DFT results

r²SCAN run on ThOs2 (space group Fd-3m), (111) surface, another cut finished: surface energy γ = 2.10 J/m^2
r²SCAN run on Li3Sb5O13 (space group P1) finished: calculated band-gap energy = 2.58 eV
r²SCAN run on Ni2ZnGa (space group P4/mmm) finished: volume = 11.8 Å^3/atom
r²SCAN run on Hf2NbN2 (space group I4/mmm) finished: shear modulus = 123.4 GPa, modulus of elasticity = 316 GPa
r2SCAN+rVV10 run on Rb2PtSe2 (space group Immm) finished: ρ = 6.05 g/cm^3, formation energy ΔE_cp relative to the most competing phases = -93 meV atom⁻¹, cohesive energy (E_coh) = 3.68 eV per atom
r2SCAN+rVV10 run on KTl2HgI5 (space group Cmc21) finished: net spin moment = 0.00 Bohr magnetons per atom
GGA-PBE run on Mn4Co4NiSn (space group R-3m) finished: largest atom-resolved magnetic moment = 3.08 Bohr magnetons, magnetization = 1.67 T, modulus of the electron spin polarization P(E_F) = 100 %, energy by which FM order is favored over the best competing order = 76.4 meV per magnetic atom
r²SCAN run on CaPd2Al3 (space group P6/mmm) finished: ρ = 5.17 g/cm^3, formation energy ΔE_cp relative to the most competing phases = -31 meV atom⁻¹, cohesive energy (E_coh) = 4.32 eV per atom, density of states at the Fermi level = 0.34 per eV per atom
r²SCAN run on TbNiSb (space group P63/mmc) (remark: 4f levels left out) finished: calculated band-gap energy = 0.00 eV
r²SCAN run on uranium sesquioxide (space group P-4m2) finished: formation energy = -3.13 eV per atom
r2SCAN+rVV10 run on K2CoTe2 (space group Ibam) finished: net spin moment = 0.00 Bohr magnetons per atom
r2SCAN+U run on SrNi2F6 (space group Fm-3m) finished: volume = 13.7 Å^3/atom
HSE run on LiTlPo (space group R-3m) finished: calculated band-gap energy = 1.10 eV
r²SCAN run on Zr2Pd3GaSb (space group R3m) finished: calculated band-gap energy = 0.00 eV
r²SCAN run on half-Heusler ScNiSb finished: incompressibility = 113 GPa
GGA-PBE run on Cs3Cr2Br3Cl6 (space group R3m) finished: volume = 32.8 Å^3/atom